First-principles data

When Mg6Ir2Rh (P-3m1) is calculated with GGA-PBEsol, the softest optical mode frequency at q = 0 (negative if unstable) is 67.28 cm-1, the ρ_ph(300 K) in the ab plane is 8.707 uOhm cm, the phonon resistivity ρ_ph parallel to c at room temperature is 13.22 uOhm cm, the e-ph coupling constant is 0.199 and the mean free path l_e of conduction electrons at room temperature is 16.31 nm.
When NaAl2S3I (Cm) (-0.75% biaxial strain in the (001) plane) is calculated with GGA-PBEsol, the softest optical mode frequency at q = 0 (negative if unstable) is 36.27 cm-1, the ⟨ε_∞⟩ is 4.095 and the long-wavelength index of refraction (isotropic average) is 2.024.
When SbAsN6 (R3) is calculated with GGA-PBEsol, the softest optical mode frequency at q = 0 (negative if unstable) is 121.8 cm-1.
Experimentally, B6P (rhombohedral, R-3m) at ambient pressure has a thermal conductivity of 0.38 W/(cm K), or 38 W/(m K). Experimentally, B6P (boron carbide type, R-3m) at ambient pressure has a thermal conductivity of 38 W/(m K) (polycrystal, 300 K). We ran GGA-PBEsol on B6P (R-3m) (at 10 GPa) and found that its softest optical mode frequency at q = 0 (negative if unstable) is 323.7 cm-1, its direction-averaged lattice contribution to the thermal conductivity at room temperature is 235.8 W m⁻¹ K⁻¹, its phonon thermal conductivity perpendicular to the c-axis at room temperature is 250.1 W m⁻¹ K⁻¹, its κ_L,c(300 K) is 207.2 W m⁻¹ K⁻¹ and its mean phonon thermal conductivity κ_ph at room temperature, excluding phonon-isotope scattering is 267.5 W m⁻¹ K⁻¹.
When orthorhombic black P (+3% shear, axes [100] and [001]) is calculated with rVV10, the softest optical mode frequency at q = 0 (negative if unstable) is 129.4 cm-1.
We ran HSE on BaPdGe3 (I4mm) (at 0.5 GPa) and found that its softest optical mode frequency at q = 0 (negative if unstable) is 99.33 cm-1.
When MgTiZn (P4/nmm) is calculated with r²SCAN, the softest optical mode frequency at q = 0 (negative if unstable) is 107.0 cm-1.
We ran r²SCAN on Ca2Mn4PbGe3 (Amm2) (fixed Ba2Mn4PbGe3 cell) (remark: doubtful: it relaxed to a cell whose proportions differ from the given one's by over 8%) and found that its softest optical mode frequency at q = 0 (negative if unstable) is 48.57 cm-1.
We ran r²SCAN on In3BN2P2 (P-4m2) ((001) plane strained biaxially by -1.5%) and found that its softest optical mode frequency at q = 0 (negative if unstable) is 70.23 cm-1.
When LiAsF6 (R-3) is calculated with WC, the softest optical mode frequency at q = 0 (negative if unstable) is 142.6 cm-1.
When Ca2O2Cl3 (C2/m) (uniaxial [100] strain of -3%) is calculated with r²SCAN, the softest optical mode frequency at q = 0 (negative if unstable) is 100.5 cm-1.
When RuCu3Ni2 (P3m1) is calculated with r²SCAN, the softest optical mode frequency at q = 0 (negative if unstable) is 58.70 cm-1.
When ZrSnO4 (I-4m2) ((001) plane strained biaxially by +0.8%) is calculated with rigid-ion Morse (force field), the softest optical mode frequency at q = 0 (negative if unstable) is 181.4 cm-1.
When NaRb4NBr2 (R-3m) is calculated with MACE-MPA-0 (machine-learned potential) (remark: doubtful: it relaxed to a cell whose proportions differ from the given one's by over 8%), the softest optical mode frequency at q = 0 (negative if unstable) is 35.22 cm-1.
We ran r²SCAN on Hf4N (Cmmm) (fixed Ti4N cell) and found that its softest optical mode frequency at q = 0 (negative if unstable) is -33.77 cm-1.
When Sn2Si2CGe3 (Amm2) (at 8 GPa) is calculated with r²SCAN, the softest optical mode frequency at q = 0 (negative if unstable) is 38.41 cm-1.
We ran HSE on Al2Ga2P2NSb (Pmm2) and found that its softest optical mode frequency at q = 0 (negative if unstable) is 68.39 cm-1.
When TaNb2 (Cmmm) is calculated with PET-MAD-S 1.6 (machine-learned potential), the softest optical mode frequency at q = 0 (negative if unstable) is 71.50 cm-1.
We ran GGA-PBEsol on SrMn2Sn2 (I4/mmm) and found that its softest optical mode frequency at q = 0 (negative if unstable) is 21.36 cm-1.
We ran vdW-DF3-opt2 on HgAlSCl (P3m1) and found that its softest optical mode frequency at q = 0 (negative if unstable) is 23.76 cm-1.
We ran PET-OMat-S (machine-learned potential) on HfNb2WO10 (P4mm) and found that its softest optical mode frequency at q = 0 (negative if unstable) is 51.94 cm-1.
When Pd4PtAg4 (I4/mmm) is calculated with PET-OMat-S (machine-learned potential), the softest optical mode frequency at q = 0 (negative if unstable) is 95.29 cm-1.
When KGaSi (P-6m2) is calculated with GGA-PBEsol, the softest optical mode frequency at q = 0 (negative if unstable) is 90.52 cm-1.
When WO3 (P-42_1m) (ε_biax = -2.25% in the (100) plane, all other strains zero) is calculated with GGA-PBEsol, the softest optical mode frequency at q = 0 (negative if unstable) is -187.2 cm-1.
We ran r²SCAN on Li2HgSiS2Se2 (C2) and found that its softest optical mode frequency at q = 0 (negative if unstable) is 47.33 cm-1, its ⟨ε_∞⟩ is 5.654 and its long-wavelength index of refraction (isotropic average) is 2.378.
We ran SevenNet-0 (machine-learned potential) on GeTiO4 (Cc) (-1% biaxial strain in the (100) plane) and found that its softest optical mode frequency at q = 0 (negative if unstable) is 24.26 cm-1.
When AlSeF (C2/m) is calculated with HSE06+D3(BJ), the softest optical mode frequency at q = 0 (negative if unstable) is -78.75 cm-1.
When LaNiPdAs2 (I-4m2) ((110) plane strained biaxially by +1.5%) is calculated with HSE, the softest optical mode frequency at q = 0 (negative if unstable) is 29.79 cm-1.
When ZrZnInAl (Pmmm) is calculated with HSE, the softest optical mode frequency at q = 0 (negative if unstable) is 124.2 cm-1.
When BaSrCa2O2Te2 (P3m1) ((0001) plane strained biaxially by +3.6%) is calculated with r2SCAN+D4, the softest optical mode frequency at q = 0 (negative if unstable) is 47.55 cm-1, the ⟨ε_∞⟩ is 4.181, the long-wavelength index of refraction (isotropic average) is 2.045 and the extraordinary minus ordinary refractive index is -0.017.
When AlB3P2As2 (P3m1) is calculated with r²SCAN, the softest optical mode frequency at q = 0 (negative if unstable) is 75.20 cm-1.
When ScIn2Al (I-4m2) is calculated with SevenNet-0 (machine-learned potential), the softest optical mode frequency at q = 0 (negative if unstable) is 70.75 cm-1.